ordered SrAs2.5P0.5 in No. 8 / MACE-MPA-0 (machine-learned potential) / vt (polycrystal) 2.204 km/s / ΘD (elastic) 250.0 K
BaPt2GeBi in No. 11, (100) facet, 19.1 Å thin film / r²SCAN+SOC / density of states within about 0.2 eV of the Fermi energy 0.438 states/eV per atom
WVNb2 in No. 225 / r²SCAN+SOC / density of states within about 0.2 eV of the Fermi energy 1.250 states/eV per atom / average band velocity magnitude at EF 5.031 10⁵ m/s
ordered InP0.5As0.5 in No. 31, (100) facet, 6.3 Å thin film / LDA / valence band maximum below the vacuum level 5.2 eV
Ni8SnAs2 in P-1, (100) surface, 12.3 Å film / r2SCAN / WF 4.7 eV
Ga2Au in No. 225, (111) facet, 10.5 Å thin film / r²SCAN+rVV10 (remark: doubtful: it includes the strain energy of another functional's geometry) / surface energy σ 1.0 J/m^2
Rh3W in No. 221, (311) facet, 10.4 Å thin film / r²SCAN+SOC / density of states within about 0.2 eV of the Fermi energy 0.811 states/eV per atom
NiLiH3 in No. 221 / BEEF-vdW / density of states within about 0.4 eV of the Fermi energy 0.166 states/eV per atom
Co2AuNaO4 in No. 12 / r2SCAN (remark: doubtful: the cell and its end members may not have kept one structure) / E_mix (ref. AuCoO2 and NaCoO2, both P63/mmc) 95.15 meV atom⁻¹
Zr3TiPt4Pd8 in I4/mmm / EAM (force field) / vt (polycrystal) 1.457 km/s / ΘD (elastic) 192.4 K
CsH in No. 187, neutral hydrogen vacancy, Cs-rich environment, 36 atoms per supercell / PBEsol / defect formation enthalpy ΔHf 0.4 eV
cubic Cs2NaAlF6 in Fm-3m, (110) surface, 9.1 Å film / PBEsol+D3 / electron affinity (EA) 1.3 eV